{"formula": "monoclinic ordered Cd0.25Hg0.5Zn0.25S", "sg": "Cm", "case": "strained +3% in shear between [010] and [100]", "xc": "DFT (PBEsol)", "elastic strain energy [meV atom⁻¹]": 0.979, "shear stress σ_s [GPa]": 0.422}